First-principles data

| Compound | Symmetry | Case | Functional | Remark | Result |
|---|---|---|---|---|---|
| the aqueous cleavage of the In-O bond of In(OH)2(H2O)-OIn(OH)2(H2O) (a cluster model of In2O3) by acetic acid | - | 3 further explicit waters, etchant at 1 mol/L, a path on which the metal first binds the new group | PBE0-D3(BJ)/SMD//B3LYP-D4 | this method missed its lab check; includes the metal's uptake of water; the metal may hold too few waters; forms with a further bridge, which can be much lower, were left out | Gibbs free energy of association of the separated reactants into the reactant complex at 25 °C -51.4 kJ mol⁻¹; Gibbs free energy of the first transition state (In-O bond formation) relative to the separated reactants at 25 °C -39.3 kJ mol⁻¹; Gibbs free energy of the intermediate (bond intact, new non-water ligand on the metal) relative to the separated reactants at 25 °C -65.0 kJ mol⁻¹; Gibbs energy of the second transition state relative to the separated reactants (In-O forms and In-O breaks, 25 °C) -32.1 kJ/mol; relative free energy of the product complex (PC) at 25 °C, with the sum of the isolated reactants set to zero -47.0 kJ mol⁻¹ |
| H-covered In0.5Ga0.5P(001)-2×2 | - | band of the P-H stretch of PH bonded to Ga, In and P (one mode per cell) at the reacting site before the step PH3(g) + H* → PH2* + H2(g) (at a surface P atom; with one H on each dimer), slab model with a cell area of 1.3 nm² | rev-vdW-DF2 | - | average length of the stretching bonds 1.427 Å |
| InGaZnO4 (amorphous, low density, 5.24 g/cm³) | - | Zn atom (bonded to 4 O; 3.52 Å from the defect) at interstitial H (charge -1; as H on metal; nearest metals In at 1.9 Å, In at 2.1 Å, Ga at 3.1 Å, Ga at 3.1 Å and Zn at 3.4 Å) | r2SCAN | such values missed their lab check; a learned potential made the glass; usually not the lowest form at this charge | ⁶⁷Zn C_Q 21.0 MHz; η_Q 0.42 |
| 3C-SiC | F-43m | Ca on C's site, charge +3, 1 unpaired electron, Ca relaxed off the site, no free-carrier scattering, 1e20 defects/cm³ | PBEsol (partly with r2SCAN force constants) + T-matrix and Boltzmann transport | the same calculation in r2SCAN missed its lab check on dopants that give free carriers; the defect's scattering is probably a little low; leaves out scattering by the defect's spin or reorientation; may not be converged in the phonon mesh; from a small supercell, whose images affect the defect strongly | lattice thermal conductivity at room temperature with a boundary scattering length of 20 nm 24.7 W/m·K; lattice thermal conductivity at room temperature with a boundary scattering length of 100 nm 46.5 W/m·K; lattice thermal conductivity at room temperature with a boundary scattering length of 1000 nm 70.4 W/m·K |